Simulation summary

1. triclinic C7H7Cl2CuN7 [P-1]: r²SCAN+rVV10 effective mass of holes at 11° to the ab-plane normal 4.2 m0, m_h* (6° from b) 17 m0, hole effective mass at 4° from the a* axis 46 m0
2. triclinic C18H26N4NiO4 [P-1]: r²SCAN+rVV10 hole effective mass along [010] 13 m0
3. C2H10CdCl4N2 [P21/c]: r²SCAN+rVV10 hole effective mass at 2° from the a axis 0.81 m0, hole effective mass along [010] 2.7 m0, effective mass of holes at 2° to the ab-plane normal 2.8 m0
4. SrHfN2 [P4/nmm]: r2SCAN effective mass of holes in the a–b plane 0.48 m0, c-axis hole mass m_h,c 10 m0
5. SbSBr [Pnma]: r²SCAN+rVV10 c-axis hole mass m_h,c 0.87 m0, hole effective mass along [010] 0.94 m0, a-axis hole effective mass 1.6 m0
6. trigonal Na3Zn2NiF9 [P-3m1]: r²SCAN+U effective mass of holes in the a–b plane 1.2 m0, c-axis hole mass m_h,c 1.2 m0
7. trigonal KLaMgBr6 [P-31c]: r²SCAN+rVV10 effective mass of holes in the a–b plane 15 m0, c-axis hole mass m_h,c 2.4 m0
8. triclinic C32H28N2O6S2 [P-1]: r²SCAN+rVV10 hole mass along an axis tilted 8° from [101] 2.0 m0, hole mass 8° off the (010) normal 11 m0
9. monoclinic CsUBr5 [C2/c]: r²SCAN+U hole effective mass along [010] 20 m0, hole effective mass at 3° from the a axis 22 m0
10. triclinic cobalt manganite [P1]: r²SCAN+U m_h* (11° from b) 4.9 m0, hole mass along an axis tilted 17° from [101] 11 m0, hole mass along an axis tilted 23° from [10−1] 25 m0
11. C11H13N5O4S [P-1]: r²SCAN+rVV10 hole effective mass at 17° from the a axis 4.2 m0, m_h* (2° from b) 17 m0
12. S5I2O18 [C2/c]: r²SCAN+rVV10 effective mass of holes at 7° to the ab-plane normal 9.0 m0, hole effective mass along [010] 11 m0, hole effective mass at 7° from the a axis 18 m0
13. tetragonal Nb2Co2AlSb [I-42d]: r2SCAN effective mass of holes in the a–b plane 0.50 m0, c-axis hole mass m_h,c 1.8 m0
14. orthorhombic Ca3SnSe4 [Cmmm]: r²SCAN+rVV10 a-axis hole effective mass 0.45 m0, c-axis hole mass m_h,c 1.0 m0, hole effective mass along [010] 4.7 m0
15. tetragonal Rb4GaCl5 [I4]: r²SCAN+rVV10 effective mass of holes in the a–b plane 27 m0, c-axis hole mass m_h,c 0.72 m0
16. LiSr2IO6 [C2/m]: r2SCAN hole effective mass along [010] 1.7 m0, m_h at 3° to [001] 2.0 m0, hole effective mass at 3° from the a* axis 3.7 m0
17. trigonal AgMgCrCl6 [P-31c]: r²SCAN+U effective mass of holes in the a–b plane 2.8 m0, c-axis hole mass m_h,c 1.3 m0
18. monoclinic CeAgO(AsO4) [C2/c]: r2SCAN m_h at 10° to [001] 3.7 m0, hole effective mass at 10° from the a* axis 12 m0, hole effective mass along [010] 16 m0
19. Gd(C2O4)Cl·3H2O [P21/c]: r²SCAN+rVV10 hole effective mass along [010] 4.9 m0, m_h at 12° to [001] 16 m0
20. K2PmYS4 [P2/m]: r²SCAN+rVV10 hole effective mass along [010] 0.65 m0, a-axis hole effective mass 0.66 m0, m_h* (⊥ ab plane) 3.5 m0
21. monoclinic LiOsCl6 [C2/m]: r²SCAN+rVV10 hole mass along an axis tilted 8° from [10−1] 0.92 m0, hole mass along an axis tilted 8° from [101] 1.2 m0
22. orthorhombic Ba2HfSe3S [Immm]: r²SCAN+rVV10 c-axis hole mass m_h,c 0.49 m0, hole effective mass along [010] 1.2 m0, a-axis hole effective mass 1.7 m0
23. triclinic C8H20BiCuI5N [P-1]: r²SCAN+rVV10 hole effective mass at 4° from the a axis 4.0 m0, effective mass of holes at 5° to the ab-plane normal 12 m0
24. monoclinic RbGdBeF6 [P21/m]: r2SCAN hole effective mass along [010] 9.6 m0, c-axis hole mass m_h,c 16 m0
25. triclinic C14H21NO3Si [P-1]: r²SCAN+rVV10 hole effective mass at 12° from the a axis 6.6 m0, hole mass 11° off the (010) normal 13 m0, m_h at 2° to [001] 28 m0
26. orthorhombic iron(III) metaphosphate [P212121]: r²SCAN+U a-axis hole effective mass 12 m0, hole effective mass along [010] 17 m0, c-axis hole mass m_h,c 31 m0
27. Cr2Ti3Sb(PO4)6 [P1]: r²SCAN+U hole mass along an axis tilted 7° from [110] 20 m0
28. triclinic C22H19CuN3O5S [P1]: r²SCAN+rVV10 hole mass along an axis tilted 3° from [011] 22 m0
29. orthorhombic CsHgPdF5 [Imma]: r2SCAN a-axis hole effective mass 0.56 m0, c-axis hole mass m_h,c 17 m0, hole effective mass along [010] 24 m0
30. monoclinic Bi2FeGaO6 [Cm]: r²SCAN+U m_h* (⊥ ab plane) 0.78 m0, hole effective mass along [010] 1.3 m0, a-axis hole effective mass 4.1 m0
31. monoclinic NaLi2Np3Se6 [C2/m]: r2SCAN hole effective mass along [010] 0.29 m0, hole mass along an axis tilted 22° from [101] 9.6 m0, hole mass along an axis tilted 19° from [10−1] 30 m0
32. orthorhombic Ba3Ag3InTe6 [Cmc21]: r²SCAN+rVV10 a-axis hole effective mass 0.22 m0, c-axis hole mass m_h,c 1.1 m0, hole effective mass along [010] 5.5 m0